rev-vdW-DF2//r2SCAN+rVV10 gives the reaction O-AlMe(OiPr)* + H2O → O-AlMe(OH)* + iPrOH (co-reactant's ligand exchange; following O-H* + AlMe2(OiPr) → O-AlMe(OiPr)* + CH4; the grafted Al is bonded to one O and one OH of the surface) on α-cristobalite SiO2(101) at a hydroxyl coverage of 4.9 nm⁻² (one OH per silanol Si) (simulation cell of area 1.63 nm²) (remark: r2SCAN+rVV10 missed its lab check on barriers) a forward barrier from the adsorbed state of 0.26 eV, an energy of the activated complex with the isolated reactants taken as zero of -0.66 eV, a reverse barrier height measured from the adsorbed product state of 0.06 eV and an overall activation energy (maximum energy increase from any state to any later state, including desorption) of 1.47 eV. HSE06-D3(BJ)//r2SCAN+rVV10 predicts that the reaction Al-N-H* + BCl3 → Al-N-BCl2* + HCl (next cycle's ligand exchange; following N-H* + AlMe3 → N-AlMe2* + CH4 and then N-AlMe2* + NH3 → N-AlMe(NH2)* + CH4 and then N-AlMe(NH2)* + NH3 → N-Al(NH2)2* + CH4; the grafted Al is bonded to one N and two NH2 of the surface) on (0001)-oriented beta-Si3N4 with surface concentrations of 6.0 NH2/nm2 and 6.0 NH/nm2 (simulation cell of area 1.50 nm²) (remark: r2SCAN+rVV10 missed its lab check on barriers) has a forward barrier from the adsorbed state of 0.80 eV, an energy of the activated complex with the isolated reactants taken as zero of -1.44 eV, a reverse barrier height measured from the adsorbed product state of 0.04 eV and an overall activation energy (maximum energy increase from any state to any later state, including desorption) of 1.33 eV. HSE06-D3(BJ)//r2SCAN+rVV10 gives the reaction Ge-H* + SiH2(NEt2)2 → Ge-NEt2* + SiH3(NEt2) (ligand's swap with surface hydrogen) on 2×1-reconstructed Ge(100) with each dimer atom terminated by one H (surface supercell of 1.28 nm²) (remark: not checked against measurements; a lower path may exist) an Ea (relative to the adsorbed state) of 1.50 eV, a ΔE‡ measured from the infinitely separated reactants of 0.68 eV, a reverse reaction barrier relative to the adsorbed product state of 0.86 eV and an overall activation energy, largest rise from any state to a later one, with desorption included of 1.50 eV. r2SCAN+rVV10 gives the etch step F2(g) → F (on a further Si) + F (on the site's own Sn and its neighbour Si), with the surface's Sn-Si parted (the first reaction of F2 near the Sn-Si back bond of (*Si)2(*SiF)SnF; Sn in place of the reacting Si atom) on dimerized Si(100)-(2×1) with one terminal Si-F bond per dimer atom (in-plane cell area of 1.18 nm²) (remark: this method missed its lab check on barriers; another bond may react more easily; no saddle was found; the barrier from the intact adsorbed state is unknown) an activation barrier with respect to the path's initial configuration of 0.00 eV.